- Sr2LaTaO6 (C2/m): MACE-MPA-0 (machine-learned potential) bulk modulus 121 GPa
- Ca4PBiO (I4mm): SevenNet-0 (machine-learned potential) bulk modulus 48 GPa
- Sr2Mn2OS2F2 (I4/mmm): SevenNet-l3i5 (machine-learned potential) bulk modulus 54 GPa
- La3Al (Pm-3m): PBEsol bulk modulus 43 GPa
- Zn7S2Se3Te2 (R3m): Stillinger-Weber (force field) bulk modulus 87 GPa
- Y2Pd2Ge (Immm): PBEsol bulk modulus 110 GPa
- Y2NS (R3m): PBEsol bulk modulus 126 GPa
- InNiSn (P4_2/mmc): PET-OMat-S (machine-learned potential) bulk modulus 75 GPa
- Rb2K3AuO2Te (Pmm2): PBEsol bulk modulus 24 GPa
- Mg5ZnSe (P4/mmm): SevenNet-l3i5 (machine-learned potential) bulk modulus 46 GPa
- ordered Sn0.25Ge0.125Si0.625 (P-42m): HSE06 bulk modulus 76 GPa
- KLi2Bi (Pmmn): PET-OMAD-S+D3(BJ) (machine-learned potential) bulk modulus 20 GPa
- WReTeSe3 (Pmn2_1): rVV10 bulk modulus 44 GPa
- La2InSi (Amm2): PET-OMAD-S (machine-learned potential) bulk modulus 61 GPa
- ScIrGa5 (P4/mmm): HSE06 bulk modulus 107 GPa
- HgLaScCd (F-43m): PET-OMat-S (machine-learned potential) bulk modulus 53 GPa
- Ni2PtAg3Bi6 (R-3): PBEsol bulk modulus 85 GPa
- Nb2V3Fe (R-3m): PBEsol bulk modulus 217 GPa
- ordered SrZnGe0.5Sn0.5 (P-6m2): MACE-MPA-0 (machine-learned potential) bulk modulus 44 GPa
- ordered Cs1.5Rb0.5Se (P-4m2): LDA bulk modulus 18 GPa
- NiIr3 (Pm-3m): HSE12s (remark: doubtful) bulk modulus 346 GPa
- ZrGaGe2 (I4/mmm): PET-OMAD-S (machine-learned potential) bulk modulus 105 GPa
- TaV4 (I4/m): PBEsol bulk modulus 196 GPa
- Hf2NbC2N (I4mm): PBEsol bulk modulus 280 GPa
- CaAg2GaGe (I4mm): PBEsol bulk modulus 74 GPa
- Th2As2Se (P-3m1): LDA+SOC bulk modulus 90 GPa
- Ca2Zr2PbGeO10 (P1): PBEsol bulk modulus 111 GPa
- HfTaGe (Fmmm): MACE-MPA-0 (machine-learned potential) bulk modulus 175 GPa
- ordered Mg0.6Zn0.4Se0.4Te0.6 (R3m): PET-OMat-S (machine-learned potential) bulk modulus 40 GPa
- Ag2MgGeTe4 (I-4): PBEsol bulk modulus 45 GPa
- BeCdZn2Se4 (Cm): PET-MAD-S 1.6 (machine-learned potential) bulk modulus 59 GPa
- Hf2NbGa (P4/mmm): PBEsol bulk modulus 130 GPa